rhombohedral Au2 N5 Zr6 (space group R-3m) was studied in DFT-r2SCAN, where its enthalpy of formation equals -1.57 eV atom⁻¹.

monoclinic Li3 Nb1 O4 (space group P2/c) was studied in DFT-r2SCAN, where its computed Eg^dir equals 4.47 eV.

KPbBiTeO6 (space group P21) was studied in DFT-r2SCAN, where its bulk modulus B equals 76 GPa.

orthorhombic Au3 Er1 (space group Pmmn) was studied in DFT-r2SCAN, where its bulk modulus B equals 121 GPa.